Calculated properties

Within HSE06 hybrid DFT, a slab model of the (100) surface of scandium nickel borocarbide (thickness ≈ 8 Å, indices referred to the ordered cell, Co substituted for the outermost Ni) is found to have a work function φ of 4.47 eV.
A neutral vacant La site (VLa) (site 3 of 5) in tetragonal Bi1 La14 Mg1 [P4/mmm, No. 123] (32-atom supercell, elemental reference states) was studied in MACE-MPA-0 (machine-learned potential), where its ΔE$_f$ equals 1.07 eV.
A neutral Pd-on-Mg antisite (PdMg) in orthorhombic As1 Mg1 Pd2 [Pnma, No. 62] (32-atom host supercell) was studied in GGA-PBEsol, where its average DOS within approximately ±0.4 eV of the Fermi level equals 0.371 states/eV per atom.
A Ga substitutional on Zn (GaZn) in triclinic barium zinc pyrophosphate [P$\bar{1}$, No. 2] (1 out of 4) was studied in HSE06 hybrid DFT, where its calculated largest E$_g$ near the Fermi energy equals 3.463 eV, its calculated E$_{LUMO}$ − E$_{HOMO}$ equals 1.903 eV, its net magnetic moment of the simulation cell (spin only) equals 1 μ_B and its largest single-site spin moment (m$_{max}$) equals 0.258 μ_B.
Within r2SCAN meta-GGA, a Cu substitutional on Au (CuAu) (next to 11 Au and 1 Ir) in tetragonal Au8 Ir1 [I4/mmm, No. 139] (4.17% Cu substitution) is found to have a lattice constant a of 8.610 Å, a cell length c of 4.110 Å, an average nearest-neighbor distance at the 12-coordinate dopant site of 2.852 Å and a change in average atomic volume of -1.060 %.
A N substitutional on C (NC) (site 4 of 5) in rhombohedral C4 Nb1 Ta3 [R$\bar{3}$m, No. 166] (4.17% N substitution) was studied in r²SCAN+SOC, where its average DOS within approximately ±0.4 eV of the Fermi level equals 0.315 states/eV per atom.
Within rSCAN, a sheet of Sn3S4Se2 is found to have a conduction band minimum below the vacuum level of 5.26 eV.
Within r2SCAN meta-GGA, orthorhombic Cu3 Nb4 Ni1 [Pmm2, No. 25] is found to have a D$_{calc}$ of 8.642 g/cm³, a mean nearest-neighbor separation of 2.613 Å, a lattice constant a of 2.984 Å, a unit-cell edge length b of 6.952 Å, a cell length c of 5.752 Å and a mean nearest-neighbour (NN) distance of niobium for a coordination number of 14 of 2.916 Å.
A (010) slab of monoclinic C4 Hf1 Mo1 Ta2 [C2/m, No. 12] (6.3 Å thin film) was studied in HSE12+SOC, where its average DOS within approximately ±0.2 eV of the Fermi level equals 0.245 states/eV per atom.
Within PET-OMAD-S (machine-learned potential), I substituting for Se (next to 3 Sb) in Ge2Sb4Se3Te5 [Cm] (1 in 9) (remark: doubtful: it includes the strain energy of another functional's geometry) is found to have a substitution energy of 0.15 eV.
Within r²SCAN-L, Al3GaS4Se2 [Cm] is found to have an enthalpy of mixing ΔH$_{mix}$ from the I41md end members Ga$_2$S$_2$Se and Al$_2$S$_2$Se of 1.102 meV atom⁻¹.
Within HSE06 hybrid DFT, W substituting for Zr in ZrGeO4 [I41/a] (1 in 4) (remark: doubtful: the run may have ended in a false, metastable or unconverged electronic or spin state) is found to have a calculated largest E$_g$ near the Fermi energy of 2.236 eV, a calculated E$_{LUMO}$ − E$_{HOMO}$ of 2.232 eV, a net magnetic moment of the simulation cell (spin only) of 2 μ_B and a largest single-site spin moment (m$_{max}$) of 1.237 μ_B.
A (010) slab of monoclinic S6 Sn5 [C2/m, No. 12] (11.2 Å thin film) was studied in r²SCAN+rVV10, where its valence band maximum below the vacuum level equals 5.06 eV.
Within HSE06 hybrid DFT, a neutral vacant B site (VB) in hexagonal B2 Co3 Sr1 [P6/mmm, No. 191] (36-atom host supercell) is found to have an average DOS within approximately ±0.4 eV of the Fermi level of 0.236 states/eV per atom.
Within GGA-PBEsol, Ba2NiGe [R3m] is found to have an average DOS within approximately ±0.4 eV of the Fermi level of 0.843 states/eV per atom.
A (010) slab of orthorhombic Bi3 In1 Te6 [Cmc2$_1$, No. 36] (7.6 Å thin film) was studied in HSE06 hybrid DFT, where its mean nearest-neighbor separation equals 2.818 Å, its height difference between the highest and lowest nuclei in the film equals 7.423 Å and its shortest interatomic distance equals 2.747 Å.
Cs2AgAuBr2Cl4 [Fmmm] was studied in DFT-LDA (remark: doubtful: it includes the strain energy of another functional's geometry), where its enthalpy of mixing ΔH$_{mix}$ from the I4/mmm end members Cs$_2$AgAuCl$_6$ and Cs$_2$AgAuBr$_6$ equals 1.125 meV atom⁻¹.
Within BLYP, a (101) slab of tetragonal cadmium telluride [P4$_2$/mnm, No. 136] (11.9 Å thin film) is found to have a calculated minimum direct energy gap of 1.387 eV. In the lab, bulk CdTe (F-43m) shows a band gap of 1.5 eV (bulk).
Within r²SCAN+rVV10, orthorhombic Co1 Ge4 Mo1 [Pmc2$_1$, No. 26] is found to have an average DOS within approximately ±0.4 eV of the Fermi level of 0.382 states/eV per atom.
A neutral native Cu interstitial (Cu$_{\mathrm{i}}$) in chalcocyanite (copper(II) sulfate) (48-atom host supercell) was studied in r²SCAN+D3(BJ)-ATM (remark: not the ground state), where its calculated largest E$_g$ near the Fermi energy equals 2.710 eV and its calculated E$_{LUMO}$ − E$_{HOMO}$ equals 0.000 eV.
Within DFT-LDA, a Ru substitutional on Rh (RuRh) in orthorhombic O4 Rh1 Sc1 Zn1 [Imma, No. 74] (1 out of 4) is found to have a calculated E$_{LUMO}$ − E$_{HOMO}$ of 0.000 eV.
A neutral Mo vacancy in Zr2MoAu [P4/mmm] (32-atom cell) was studied in v2-sregTM, where its average DOS within approximately ±0.4 eV of the Fermi level equals 0.813 states/eV per atom.
monoclinic magnesium tetraphosphide [P2$_1$/c, No. 14] was studied in GW (G₀W₀@r²SCAN), where its median energy of optical transitions equals 5.503 eV.
P substituting for O (site 1 of 4) in SrGa4O7 [C2/c] (1 in 14) was studied in DD-r²SCANH (remark: doubtful: the k-mesh, or the interpolation on it, may be too coarse), where its calculated largest E$_g$ near the Fermi energy equals 0.920 eV, its net magnetic moment of the simulation cell (spin only) equals 0.000 μ_B and its largest single-site spin moment (m$_{max}$) equals 0.000 μ_B.